{"formula": "CdTe", "sg": "P3m1", "case": "neutral Cd-on-Te antisite, 36-atom cell", "xc": "DFT-PBE", "remark": "doubtful", "net spin moment of the cell [μB]": 0.248, "largest spin moment on one atom [μB]": 0.036}